First-principles data

## aminated monoclinic HfO2(001), with 3.8 bridging NH2 and 3.8 bridging OH per nm², then modified (added HF: 5.7 per nm²), recoil ejection of F from the surface, primary knock-on atom F, 2.32 Å deeper than the outermost atom, 1 F–Hf bond to the slab, directed along the normal toward vacuum, 1.06 nm² cell, 0 K
r2SCAN molecular dynamics results
remark: not checked against measurements; the fragment may still share charge with the slab where its flight was stopped
threshold recoil energy: 8.40 eV
ratio of the threshold recoil energy to the frozen-atom removal energy: 1.14